Computed values

Crystal & Symmetry & Case & Theory & Remark & Result \\
\hline
HgIn2Se2Te2 & C2, monoclinic & - & rMGGAC & - & m_e* 0.18 mₑ \\
In2Al3As3P2 & R3m & +1% biaxial strain in the (0001) plane & PBEsol & - & strain energy per atom 2.187 meV per atom; average of the two in-plane principal stresses (tension taken as positive) 1.452 GPa \\
Cu2ZnIn2Se5 & Cm, monoclinic & - & r2SCAN & - & atomic volume 24.2 Å^3/atom \\
Na4Ta3NbO12 & Im-3m, cubic & - & PBEsol & without LO-TO splitting & highest phonon wavenumber at q = 0 (without LO–TO splitting) 933 1/cm \\
Mg3STe2 & P-3m1 & +2% biaxial strain in the (10-10) plane & LDA+SOC & - & theoretical band-gap energy 0.00 eV \\
IrNiCu & I4mm, tetragonal & - & AM05 & - & density of states within about 0.2 eV of the Fermi energy 1.304 states/eV per atom; ⟨v_F⟩ 2.611 10⁵ m/s \\
Cu2Ga2Se3Te & C2, monoclinic & - & HSE06 & - & lattice constant a 12.66 Å; b-axis length 5.743 Å; c-axis length 5.771 Å; theoretical density 5.580 g/cc; average nearest-neighbor distance 2.456 Å; conventional-cell β 116.5 deg \\
Ag4InSn3Sb4 & Pm, monoclinic & - & PBEsol & - & atomic volume 23.1 Å^3/atom \\